## YZrAs in I4/mmm, neutral vacancy on the zirconium sublattice (V(Zr)), supercell size: 30 atoms
PBEsol results
density of states within about 0.4 eV of the Fermi level: 0.821 states/eV per atom